DFT results

TaZnO₃F (P1̄, #2), O antisite on the F site by HSE06 => (+1/0) level relative to the valence band maximum 0.28 eV, (+1/0) level's depth below the conduction band minimum 5.70 eV, (0/−1) level relative to the valence band maximum 1.66 eV, (0/−1) level's depth below the conduction band minimum 4.32 eV
intermetallic FeGa (R3̄m, #166), (022̄1) surface, Ga termination above 2 Ga and, on the other side, 2 Ga termination above 2 Fe and Fe by r²SCAN => averaged surface energy E_surf 1.60 J/m², mean tensile surface stress averaged over in-plane directions 1.1 N/m
zinc-blende CdTe, vacancy–P complex (V_Cd–P_Te) by HSE06 (remark: P_Te–v_Cd(+3) can rearrange into a lower defect; P_Te–v_Cd can rearrange into a lower defect) => net spin moment at charge +3 0 μB
half-Heusler CoTiSb, (111) surface, Ti termination above Co, from the bulk band edges by HSE06 => valence band maximum below the vacuum level 4.31 eV
AgHg2AlSe4 (I-42m) by r2SCAN+rVV10 => cell volume per atom 26.6 Å3/atom
MoErO₄Cl (C2/m, #12), Er vacancy by r2SCAN with HSE06 band edges (remark: further charges may be stable) => non-4f unpaired-electron count for net charge +1 0.00, non-4f unpaired-electron count for net charge -1 0.00, non-4f unpaired-electron count for net charge -2 1, non-4f unpaired-electron count for net charge -3 0.00
Ta3AlC2 (P63/mmc), neutral Al vacancy, Al-rich by r²SCAN => formation enthalpy 3.20 eV
YScO3 (P63/mmc), (10-11) surface, ending in half a plane of Y over 2 O by r²SCAN => specific surface energy 1.38 J/m²